| Compound | Symmetry | Theory | Result |
|---|---|---|---|
| Rb2KCeF6 | P21/c | r2SCAN+U | d_NN(Ce–F) 2.30 angstrom; d_NN(K–F) 2.60 angstrom; d_NN(Rb–F) 2.79 angstrom |
| Ca2AgRuO6 | R3 | r2SCAN meta-GGA | d_NN(Ru–O) 1.88 angstrom; d_NN(Ag–O) 2.15 angstrom; d_NN(Ca–O) 2.27 angstrom |
| MgCr2(PO4)2 | P-1 | r2SCAN+U | d_NN(P–O) 1.49 angstrom; d_NN(Cr–O) 1.96 angstrom; d_NN(Mg–O) 1.96 angstrom |
| YRh2GeSi | I4mm | r2SCAN meta-GGA | d_NN(Rh–Si) 2.36 angstrom; d_NN(Rh–Ge) 2.47 angstrom; d_NN(Y–Ge) 3.12 angstrom |
| NbBe3 | R-3m | r2SCAN meta-GGA | Be–Be nearest-neighbor distance 2.15 angstrom; d_NN(Nb–Be) 2.59 angstrom |
| V2CrAs4 | C2/m | r2SCAN meta-GGA | d_NN(Cr–As) 2.45 angstrom; d_NN(V–As) 2.47 angstrom |
| Cu3Zn5 | Cmmm | r2SCAN meta-GGA | d_NN(Cu–Zn) 2.51 angstrom; Zn–Zn nearest-neighbor distance 2.55 angstrom |
| Na2PaTi2S6 | C2/m | r2SCAN meta-GGA | d_NN(Ti–S) 2.52 angstrom; d_NN(Pa–S) 2.66 angstrom; d_NN(Na–S) 2.82 angstrom |
| Ag2NiTeO6 | P-1 | r2SCAN+U | d_NN(Te–O) 1.89 angstrom; d_NN(Ni–O) 1.99 angstrom; d_NN(Ag–O) 2.17 angstrom |
| FeCu2 | I4/mmm | r2SCAN meta-GGA | Cu–Cu nearest-neighbor distance 2.52 angstrom; Fe–Fe nearest-neighbor distance 2.52 angstrom |
| PdCuZnAl | F-43m | r2SCAN meta-GGA | d_NN(Cu–Zn) 2.59 angstrom; d_NN(Pd–Al) 2.59 angstrom; d_NN(Pd–Zn) 2.59 angstrom |
| LiClO4 | Pnma | r2SCAN meta-GGA | d_NN(Cl–O) 1.44 angstrom; d_NN(Li–O) 1.99 angstrom |
| CuMnScSe3 | P21/m | r2SCAN meta-GGA | d_NN(Cu–Se) 2.40 angstrom; d_NN(Sc–Se) 2.68 angstrom; d_NN(Mn–Se) 2.79 angstrom |
| Co3Ir2 | P2/c | r2SCAN meta-GGA | Co–Co nearest-neighbor distance 2.34 angstrom; d_NN(Co–Ir) 2.54 angstrom |
| CsNa2Sb | Pmmn | r2SCAN+rVV10 | d_NN(Na–Sb) 3.15 angstrom; d_NN(Cs–Na) 3.94 angstrom |
| AgICl | C2/m | r2SCAN+rVV10 | d_NN(Ag–Cl) 2.52 angstrom; d_NN(Ag–I) 2.80 angstrom |
| La3CuGa3Ge2 | P-62m | r2SCAN meta-GGA | d_NN(Cu–Ga) 2.71 angstrom; d_NN(La–Cu) 2.94 angstrom; d_NN(Ga–Ge) 2.95 angstrom |
| Cu2GaAlO2(AsO4)2 | P21 | r2SCAN meta-GGA | d_NN(As–O) 1.68 angstrom; d_NN(Al–O) 1.75 angstrom; d_NN(Ga–O) 1.82 angstrom; d_NN(Cu–O) 1.93 angstrom |
| Tl3Mn2PaS6 | C2/m | r2SCAN meta-GGA | d_NN(Mn–S) 2.62 angstrom; d_NN(Pa–S) 2.65 angstrom; d_NN(Tl–S) 3.19 angstrom |
| ScNi2Cu4 | I4/mmm | r2SCAN meta-GGA | Ni–Ni nearest-neighbor distance 2.36 angstrom; Cu–Cu nearest-neighbor distance 2.39 angstrom; d_NN(Sc–Cu) 2.62 angstrom |
| Sm5Ga3 | I4/mcm | r2SCAN meta-GGA | Ga–Ga nearest-neighbor distance 2.59 angstrom; d_NN(Sm–Ga) 3.11 angstrom |
| RbNaIrBr6 | P312 | r2SCAN+rVV10 | d_NN(Ir–Br) 2.48 angstrom; d_NN(Na–Br) 2.90 angstrom; d_NN(Rb–Br) 3.35 angstrom |
| CsHgPo | Immm | r2SCAN+rVV10 | Hg–Hg nearest-neighbor distance 2.76 angstrom; d_NN(Hg–Po) 2.95 angstrom; d_NN(Cs–Hg) 3.87 angstrom |
| Ni8Cu | I4/mmm | r2SCAN meta-GGA | Ni–Ni nearest-neighbor distance 2.43 angstrom; d_NN(Ni–Cu) 2.48 angstrom |
| Y4Pt5Zn | C2/m | r2SCAN meta-GGA | d_NN(Pt–Zn) 2.63 angstrom; Pt–Pt nearest-neighbor distance 2.82 angstrom; d_NN(Y–Pt) 2.88 angstrom |
| LiBa2AsO | P21/m | r2SCAN+rVV10 | d_NN(Li–O) 1.86 angstrom; d_NN(Ba–O) 2.56 angstrom; d_NN(Li–As) 2.58 angstrom |
| FeTa2Se6 | C2/m | r2SCAN+rVV10 | d_NN(Fe–Se) 2.38 angstrom; d_NN(Ta–Se) 2.61 angstrom |
| Cs5AuBi2 | R-3m | r2SCAN+rVV10 | d_NN(Au–Bi) 2.73 angstrom; d_NN(Cs–Au) 3.82 angstrom; d_NN(Cs–Bi) 3.83 angstrom; Cs–Cs nearest-neighbor distance 4.03 angstrom |
| Y2CoNiZn | Imm2 | r2SCAN meta-GGA | d_NN(Co–Ni) 2.32 angstrom; d_NN(Ni–Zn) 2.59 angstrom; d_NN(Y–Ni) 2.78 angstrom |
| SrNi3(CO3)4 | R32 | r2SCAN+U | d_NN(C–O) 1.27 angstrom; d_NN(Ni–O) 2.01 angstrom; d_NN(Sr–O) 2.46 angstrom |
| GdHg3 | P63/mmc | r2SCAN meta-GGA | Hg–Hg nearest-neighbor distance 3.13 angstrom; d_NN(Gd–Hg) 3.16 angstrom |
| Y2NiRh3 | R-3m | r2SCAN meta-GGA | d_NN(Ni–Rh) 2.57 angstrom; d_NN(Y–Rh) 2.96 angstrom |